First-principles data

When trigonal Fe3Co3N2 (space group No. 150) is calculated with DFT (r2SCAN), the shear modulus μ is 85 GPa and the elastic modulus (E) is 222 GPa.

When trigonal Zn3Bi (space group No. 147) is calculated with r²SCAN+rVV10, the calculated density is 8.55 g cm⁻³, the ΔE vs. competing phases is 8 meV atom⁻¹, the cohesion energy is 1.89 eV/atom and the density of states at the Fermi level is 0.18 per eV per atom.

When rhombohedral Mg14AlCr3O6(CO3)14 (space group No. 146) is calculated with DFT (r2SCAN), the E_form is -2.23 eV/atom.

When orthorhombic TiCoB (space group No. 62) is calculated with the RPA on formation and cohesion (on r²SCAN's orbitals), the RPA cohesive energy is 5.43 eV/atom.

We ran r²SCAN+rVV10 on the (111) surface of GaGe2Sb (space group I-42d) and found that its γ_surf is 0.90 J/m^2.

We ran DFT (r2SCAN) on orthorhombic Zr3O (space group No. 52) and found that its calculated density is 6.65 g cm⁻³, its cohesion energy is 6.47 eV/atom and its density of states at the Fermi level is 0.489 per eV per atom.

When orthorhombic Cr4VWS12 (space group No. 38) is calculated with DFT (r2SCAN), the calculated density is 4.18 g cm⁻³, the ΔE vs. competing phases is 137 meV atom⁻¹, the cohesion energy is 4.22 eV/atom and the density of states at the Fermi level is 0.18 per eV per atom.

We ran r²SCAN+U on NiScRhO5 (space group I4/mmm) and found that its computed VBM–CBM gap is 0.00 eV.

We ran hybrid DFT (HSE06) on La2MgGeO6 (space group Fdd2) and found that its computed minimum direct band gap is 5.31 eV.

When orthorhombic RuO2(110) surface (space group No. 60) is calculated with DFT (r2SCAN), the γ_surf is 1.36 J/m^2.

We ran r²SCAN+U on orthorhombic MnAlF7 (space group No. 20) (remark: the magnetic order is undecided) and found that its net spin moment is 0.33 μB/atom.

When MnInMoO4 (space group Imma) is calculated with r²SCAN+U, the computed minimum direct band gap is 0.44 eV.

We ran DFT (r2SCAN) on monoclinic Li2Ca2NdYF12(13-1) surface (space group No. 5) and found that its γ_surf is 0.49 J/m^2.

We ran DFT (r2SCAN) on Tl2RaGeTe4 (space group P21/c) and found that its E_form is -0.69 eV/atom.

We ran PBEsol+DMFT at 600 K with a fixed double counting, paramagnetic on L12 Mn3Sb (space group Pm-3m) (double counting: fixed, bands: pbesol, kelvin: 600) and found that its band gap of the paramagnetic state from DMFT is 0.0 eV, its largest long-time local moment (z component, paramagnetic DMFT) is 3.43 μB and its largest unscreened (instantaneous) local moment along one axis within DMFT is 3.60 μB.

We ran r²SCAN+rVV10 on orthorhombic CuTiO2(TeO3) (space group No. 19) and found that its site magnetic moment (max.) is 0.63 μB, its spontaneous magnetization is 0.00 T and its magnetic energy difference ΔE = E_other − E_FM (lowest-energy other order) is -26 meV per magnetic atom.